Q: What does DFT-LDA give for a (100) surface slab of MoZrHf (approximately 8 Å thick, with Sc on the outermost Zr sites)?
A: The work function is 2.83 eV.

Task: estimate the vdW-DF3-opt2 result for the (10-10) surface of Y3Ni2CuAl3 (P-62m) (6.0 Å film).
Answer: work function 3.18 eV

Task: estimate the rev-vdW-DF2 result for NiPtRhW (100) (No. 119) (thickness t = 9.5 Å).
Answer: work function 5.33 eV

Task: estimate the DFT-LDA result for ZnCr₄V₅ (101) (No. 123) (thickness t = 11.4 Å).
Answer: work function 3.91 eV

Q: What does TM give for PtSi₂ (001) (No. 58) (thickness t = 12.5 Å)?
A: The work function is 4.77 eV.

Task: estimate the r²SCAN+D3(BJ)-ATM result for AgRhSr₄ (001) (No. 15) (thickness t = 11.5 Å).
Answer: work function 2.48 eV

Task: estimate the r²SCAN+SOC result for Hf₃PTe₃ (010) (No. 11) (thickness t = 9.6 Å).
Answer: work function 4.20 eV

Q: What does DFT (PBEsol) give for Fe₃Mn (0001) (No. 194) (thickness t = 9.7 Å) (remark: doubtful)?
A: The work function is 5.25 eV.

Task: estimate the DFT (PBEsol) result for CrTi₂HfC₄ (010) (No. 12) (thickness t = 6.1 Å).
Answer: work function 3.90 eV

Task: estimate the HSE06 hybrid DFT result for NbZr₂Si₂ (100) (No. 127) (thickness t = 10.3 Å).
Answer: work function 3.61 eV

Q: What does r2SCAN meta-GGA give for Ni₃Mn (100) (No. 139) (thickness t = 7.0 Å) (remark: not the ground state)?
A: The work function is 4.55 eV.

Q: What does r2SCAN meta-GGA give for a (101) surface slab of Ru₂WTa₃ (~9 Å slab cut parallel to {310} of the cubic parent structure, with Co occupying the outermost Ru sites) (remark: doubtful)?
A: The work function is 4.51 eV.